First-principles data

With DFT (r2SCAN), we obtain for a Cr-for-Ta substitution in 1T-TaS₂ in P3̄m1 (Cr doping level: 25%) a density of states within about 0.4 eV of the Fermi level of 0.331 states/eV per atom, a spin polarisation near the Fermi level of 0.66 %, a net spin moment of the cell of 2.701 μB and a largest spin moment on one atom of 2.732 μB. Calculations on the (100) surface of BaMg2AgZn in I4mm (4.6 Å film) with rev-vdW-DF2 yield a work function of 3.01 eV. With AM05, we obtain for a neutral Au vacancy (4-fold site) in CaAu₂GaAl in P4/nmm (relative to the pure elements, supercell of 30 atoms) (remark: doubtful: it includes the strain energy of another functional's geometry) a defect formation energy of 1.25 eV. With DFT (PBEsol), we obtain for BaGa4O7 in Pmn21 a shear modulus (Hill average) of 23.81 GPa, a Young's modulus (Hill average) of 57.76 GPa and a Poisson's ratio (Hill average) of 0.213. Calculations on PtI2Br in C2/c with DFT (PBEsol) yield a volume of 30.8 Å³/atom. With DFT (r2SCAN), we obtain for Be₄Sn₄P₆BiSb in P1 a calculated band gap of 0.45 eV. Calculations on SnPt₂STe₄Se in Cm with MS1 yield a calculated band gap of 0.00 eV. With hybrid DFT (HSE06), we obtain for Zn substituting for Ag (site 3 of 3) in Ag3Cu in P4/nmm (1 in 24) a density of states within about 0.4 eV of the Fermi level of 0.255 states/eV per atom. With DFT (r2SCAN), we obtain for a Ga-for-Zn substitution (next to 6 Pd and 8 Zn) in Pd₂Zn₃ in R3̄m (1-in-21 replacement) a substitution energy of -0.22 eV. Calculations on the (100) facet of Rb₃AuI₂ in I4/mmm (film 10.2 angstroms in thickness) with WC yield an ionization energy of 4.66 eV. With SevenNet-0+D3(BJ) (machine-learned potential), we obtain for CdZn7S6Te2 in P3m1 an energy of formation of -0.67 eV/atom. With r²SCAN+rVV10, we obtain for a Sb-for-Mo substitution in D019 MoCo₃ (1-in-6 replacement) (remark: doubtful: it includes the strain energy of another functional's geometry) a substitution energy of 0.70 eV.